Computed values

Crystal	System	Method	Remark	Ionization potential [eV]
GeTaVS6	sheet, +3% uniaxial strain in its plane, at right angles to a shortest lattice vector	DFT-PBEsol	-	5.6
ordered As₂Se₁.₅S₁.₅	two-dimensional crystal, uniaxially strained by +2% along a shortest lattice vector, transverse dimensions unchanged	DFT-PBE	doubtful	5.7
GeSb₂Te₄	two-dimensional crystal, uniaxially strained in-plane by +1%, normal to a shortest lattice vector	DFT-PBEsol	doubtful	4.5
NaSbBr₄	two-dimensional crystal, using the AgSbBr₄ cell parameters	DFT (LDA)	-	6.9
ordered MoS₁.₅Se₀.₅	two-dimensional crystal	DFT-HSE06	doubtful	6.0
BiSBr	sheet, +0.75% biaxial strain in its plane	DFT-PBE	-	6.7
BiSbS₃	two-dimensional crystal, using the BiSbSe₃ cell parameters	DFT-PBE	doubtful	6.2
ZrS₂	two-dimensional crystal	DFT-r2SCAN	-	6.8
BiSbGa₂Te₆	two-dimensional crystal	HSE06@PBE	doubtful	5.2
Ga3TeSeS	sheet, +0.75% biaxial strain in its plane	DFT (LDA)	-	5.8
Hf3TiS8	sheet, -2% biaxial strain in its plane	DFT-r2SCAN	-	6.4
KI	two-dimensional crystal, using the TlI cell parameters	SCAN	-	6.0
ordered W₀.₅Mo₀.₅S₂	two-dimensional crystal	PW91	-	5.6
HfZrAs2I2	sheet	DFT (LDA)	-	4.8
ZrSeTe	two-dimensional crystal	DFT-HSE06	doubtful	6.0
GaTe	two-dimensional crystal, uniaxial Δa/a_0 = -0.75%, with a the shortest lattice vector	DFT-PBEsol	-	5.4